First-principles data

180° domain wall on (010) in ferroelectric orthorhombic Pca2_1 ZrO2 with N substituted for O at the wall (same tetragonal distortion in both domains, no polar-layer offset, q = -1, defect at nonpolar parent coordinates (0.25, 0.75, 0.25), 3-coordinate O site, 54 Å² of DW per defect) was studied in LDA on r2SCAN+rVV10 geometries (remark: not checked against measurements; uncorrected for its images' field, which can attract the wall), where its absolute domain-to-domain energy difference of the defect equals 0.002 eV.